Calculated properties

According to rev-vdW-DF2//r2SCAN+rVV10, the reaction Cl(g) → Cl(surface) on GaN(10-10) slab, initially bare, with Cl surface coverage of 4.1 atoms per square nanometre (surface area of 0.99 nm² per cell) (remark: not checked against measurements) has an average reaction energy from zero to this coverage of -2.86 eV.
At the RPBE on rescaled r2SCAN geometries level, a freestanding (0001) thin film (t = 0.71 nm) of tungsten carbide [P-6m2, hexagonal] (thickness 5 atomic layers, two W-terminated surfaces, plus an ordered top-side H adlayer, areal density 6.8 at./nm²) (remark: this method missed its lab check on elements' work functions) shows a WF (avg. of top and bottom faces) of 4.46 eV.
According to r2SCAN ΔSCF, a Cu_i-Ge_Si pair in low quartz (silica) (charge +1, atom: O with 1 Si at 1.66 Å, 1 Ge at 1.79 Å and 1 Cu at 1.92 Å, 1.8 Å from the defect) (remark: such values missed their lab check) has a ΔBE(O 1s) vs. defect-free bulk of 1.52 eV, an initial-state O 1s binding-energy shift with respect to the pristine crystal of 2.15 eV and a final-state term of the O 1s CLS (referenced to the defect-free bulk) of -0.63 eV.
At the r2SCAN+rVV10 level, a Br atom (bonded to Ti) of intact adsorbed TiBr4 on bare (111)-oriented iridium surface (surface concentration Γ = 0.98 nm⁻²) shows a bond length d(Br-Ti) of 2.38 Å and a Δz above the uppermost heavy atom of the adsorbate-free surface of 3.7 Å.